Calculated properties

Ru(tmm)(CO)3/O3 thermal ALD process for Ru on Ru(10-11), doses: 10 Pa for 2 s then 100 Pa for 10 s, with 5 s purges, tmm: trimethylenemethane
functional: a mean-field microkinetic model on optB88-vdW//rev-vdW-DF2 (worse than guessing on published processes)
remark: this model missed its lab check; the model has no sink for the precursor's carbon, so any that stays limits growth; saturation is unsure, as dense layers rebuild the surface
low-temperature edge of the ALD window for temperatures scanned from 50 to 400 °C: 100 °C

Ir(acac)3/O3 thermal ALD of Ir on the Ir(100) substrate with an extra H2 step ending each cycle, doses: 10 Pa for 2 s then 100 Pa for 10 s then 100 Pa for 10 s, with 5 s purges, acac: acetylacetonate
functional: a mean-field microkinetic model on rev-vdW-DF2 (worse than guessing on published processes)
remark: this model missed its lab check; the model has no sink for the precursor's carbon, so any that stays limits growth; saturation is unsure, as dense layers rebuild the surface; the precursor may go on decomposing, so the real window may end far lower; the film may be impure
low-temperature edge of the ALD window for temperatures scanned from 50 to 400 °C: 50 °C

thermal ALD Co on Co(0001), pulse sequence Co(CH2CHCH2)(CO)3 → O2 → CH3OH, doses: 10 Pa for 2 s then 100 Pa for 10 s then 100 Pa for 10 s, with 5 s purges
functional: a mean-field microkinetic model on r2SCAN+rVV10//rev-vdW-DF2 (worse than guessing on published processes)
remark: this model missed its lab check; the model has no sink for the precursor's carbon, so any that stays limits growth; saturation is unsure, as dense layers rebuild the surface
low-temperature edge of the ALD window for temperatures scanned from 50 to 400 °C: 100 °C

AB-type thermal ALD of Rh on the Rh(100) surface (A = Rh(hfac)(CO)2, B = H2O), doses: 10 Pa for 2 s then 100 Pa for 10 s, with 5 s purges, hfac: hexafluoroacetylacetonate
functional: a mean-field microkinetic model on r2SCAN+rVV10//rev-vdW-DF2 (worse than guessing on published processes)
remark: this model missed its lab check; the model has no sink for the precursor's carbon, so any that stays limits growth; saturation is unsure, as dense layers rebuild the surface; near this end, a gap in growth may be false, as a full layer can jam in the model
low-temperature edge of the ALD window for temperatures scanned from 50 to 400 °C: 225 °C

thermal ALD of Cu on Cu(111) from [Cu(iPr-amd)]2, then NH3, then H2, doses: 10 Pa for 2 s then 100 Pa for 10 s then 100 Pa for 10 s, with 5 s purges, iPr-amd: N,N'-diisopropylacetamidinate
functional: a mean-field microkinetic model on rev-vdW-DF2 (worse than guessing on published processes)
remark: this model missed its lab check; the precursor already loosens a ligand as it lands; the model has no sink for the precursor's carbon, so any that stays limits growth; rests on which adsorbates are assumed to crowd each other; near this end, growth that counts as self-limited may still rise with the dose
low-temperature edge of the ALD window for temperatures scanned from 50 to 400 °C: 75 °C